{"formula": "AlH3(N(CH3)3)(a) → AlH3(a) + N(CH3)3(a) over Ru (0001) at a F precoverage of 11.8 per nm²", "case": "A = 1.02 nm²", "xc": "harmonic transition-state theory on RPBE//rev-vdW-DF2", "remark": "any barrier to entering the layer is left out; only an estimate, as no saddle converged; may be too fast, as any rise to the separated fragments isn't counted", "decadic logarithm of the reactive sticking coefficient at 300 °C in the absence of blocking by the layer": 0.0}
{"formula": "the reaction (CH3)2NNH2* → CH3N(CH2)NH2* + H* on Mo(110) precovered with 1.7 C6H6 per nm²", "case": "1.75 nm² cell", "xc": "harmonic transition-state theory on optB88-vdW//rev-vdW-DF2", "remark": "the same calculation in rev-vdW-DF2 missed its lab check on clean surfaces' barriers; any barrier to entering the layer is left out; may be too fast, as any rise to the separated fragments isn't counted", "decadic logarithm of the reactive sticking coefficient at 300 °C in the absence of blocking by the layer": 0.0}